Simulation summary

| Compound | System | Theory | Remark | Result |
|---|---|---|---|---|
| a free-standing (101) film of 2 cation layers cut from tetragonal (P42/nmc) Hf0.5Zr0.5O2 | indexed on a 3.6 × 3.6 × 5.2 Å cell, Hf and Zr in alternate planes, with 4 × (O replaced by 2 F) on each face per 45 Å² cell | LDA on r2SCAN+rVV10 geometries | not checked against measurements; the film left that phase as it relaxed, and what it became depends on the search; the phase may yet survive in DFT | excess energy per surface area (mean of both faces, relative to the crystal and free HF and H2O at 0 K) -1.285 J/m²; energy relative to the bulk monoclinic (P21/c) phase and free HF and H2O at 0 K -819.4 meV per cation; energy change from the bare film (per O replaced by 2 F, taking up HF and giving off H2O, negative if favorable) -1.879 eV; magnitude of the difference between its faces' vacuum levels 0.00 eV |
| unsupported (111) nanosheet comprising 5 cationic layers of orthorhombic Pca21-HfO2 | polar axis c, with 1 HCl taken up on each face per 45 Å² cell | r2SCAN on r2SCAN+rVV10 geometries | not checked against measurements; includes the effect of the field from its faces' net charge | excess energy per surface area (mean of both faces, relative to the crystal and free HCl at 0 K) 0.840 J/m²; energy relative to the bulk monoclinic (P21/c) phase and free HCl at 0 K 297.2 meV per cation; energy change from the bare film (per HCl taken up, negative if favorable) -1.854 eV |
| unsupported (011) nanosheet comprising 8 cationic layers of orthorhombic Pca21-ZrO2 | polar axis c, with 1 × (3 O replaced by 2 N) on each face per 38 Å² cell | LDA on r2SCAN+rVV10 geometries | not checked against measurements; includes the effect of the field from its faces' net charge; it may have no barrier to the lower form; only metastable | excess energy per surface area (mean of both faces, relative to the crystal and free NH3 and H2O at 0 K) 3.611 J/m²; energy relative to the bulk monoclinic (P21/c) phase and free NH3 and H2O at 0 K 1105.9 meV per cation |